Calculated properties

## LiIn2BiS2 (space group I-4m2)
PET-OMat-S (machine-learned potential) results
VRH shear modulus G: 12.11 GPa
Hill-averaged Young's modulus: 32.11 GPa
elastic modulus C11: 55.30 GPa
elastic modulus C12: 26.10 GPa
elastic modulus C13: 26.59 GPa
elastic modulus C33: 28.81 GPa

## tetragonal Hf₃ZrV₄Ge₄ (space group No. 107)
PET-OMat-S (machine-learned potential) results
VRH shear modulus G: 57.83 GPa
Hill-averaged Young's modulus: 154.0 GPa
maximum zone-centre vibrational frequency of the computational cell: 296.9 cm-1
mixing energy relative to HfVGe and ZrVGe in the P4/nmm structure: 0.430 meV atom⁻¹
isotropic Poisson ratio (VRH): 0.332
longitudinal wave speed c_L in a polycrystal: 4.975 km s⁻¹

## trigonal Cd₂Hg₂SeTe₃ (space group No. 156)
PET-OMat-S (machine-learned potential) results
VRH shear modulus G: 13.16 GPa
Hill-averaged Young's modulus: 35.05 GPa
elastic modulus C11: 53.63 GPa
elastic modulus C12: 28.91 GPa
elastic modulus C13: 21.64 GPa
elastic modulus C33: 61.86 GPa

## monoclinic ScSb₃STe₅ (space group No. 6)
MACE-MPA-0+D3(BJ) (machine-learned potential) results
VRH shear modulus G: 16.94 GPa
Hill-averaged Young's modulus: 42.44 GPa
isotropic Poisson ratio (VRH): 0.253

## tetragonal CaLiSb (space group No. 139)
HSE06 results
VRH shear modulus G: 19.51 GPa
Hill-averaged Young's modulus: 49.54 GPa
elastic modulus C11: 72.88 GPa
elastic modulus C12: 27.09 GPa
elastic modulus C13: 10.15 GPa
elastic modulus C33: 82.33 GPa

## tetragonal CsKS (space group No. 131)
PET-OMAD-S (machine-learned potential) results
VRH shear modulus G: 2.47 GPa
Hill-averaged Young's modulus: 7.07 GPa
elastic modulus C11: 23.58 GPa
elastic modulus C12: 16.02 GPa
elastic modulus C13: 11.30 GPa
elastic modulus C33: 28.11 GPa

## K4InI3Br2 (space group C2/m)
PBEsol results
VRH shear modulus G: 6.62 GPa
Hill-averaged Young's modulus: 17.20 GPa
maximum zone-centre vibrational frequency of the computational cell: 127.0 cm-1
mixing energy relative to K₄InBr₅ and K₄InI₅ in the I4/m structure: 7.240 meV atom⁻¹
isotropic Poisson ratio (VRH): 0.299
longitudinal wave speed c_L in a polycrystal: 2.599 km s⁻¹

## tetragonal Al₅PSb₄ (space group No. 82)
PET-OMAD-S (machine-learned potential) results
VRH shear modulus G: 29.91 GPa
Hill-averaged Young's modulus: 76.25 GPa
elastic modulus C11: 89.96 GPa
elastic modulus C12: 36.01 GPa
elastic modulus C13: 42.95 GPa
elastic modulus C33: 83.91 GPa

## rhombohedral CdHg₂Zn₂Te₅ (space group No. 160)
PBEsol results
VRH shear modulus G: 16.47 GPa
Hill-averaged Young's modulus: 43.93 GPa
elastic modulus C11: 65.47 GPa
elastic modulus C12: 33.96 GPa
elastic modulus C13: 28.98 GPa
elastic modulus C33: 81.39 GPa

## tetragonal SrBe₂P₂ (space group No. 139)
MACE-MPA-0 (machine-learned potential) results
VRH shear modulus G: 26.41 GPa
Hill-averaged Young's modulus: 69.87 GPa
elastic modulus C11: 172.5 GPa
elastic modulus C12: 4.14 GPa
elastic modulus C13: 38.22 GPa
elastic modulus C33: 94.43 GPa

## rhombohedral RbSbTe₂ (space group No. 166)
PBEsol results
VRH shear modulus G: 15.79 GPa
Hill-averaged Young's modulus: 39.98 GPa
elastic modulus C11: 51.33 GPa
elastic modulus C12: 13.48 GPa
elastic modulus C13: 19.70 GPa

## orthorhombic In₅Sb₃Se₃ (space group No. 25)
PET-MAD-S 1.6 (machine-learned potential) results
VRH shear modulus G: 12.44 GPa
Hill-averaged Young's modulus: 32.21 GPa
isotropic Poisson ratio (VRH): 0.294
longitudinal wave speed c_L in a polycrystal: 2.864 km s⁻¹
shear sound speed (polycrystalline): 1.547 km s⁻¹
θ_D^el: 158.4 K